Ca₂Zn₃Ga (space group Cm)
functional: DFT-r2SCAN
E_form: -0.4 eV/atom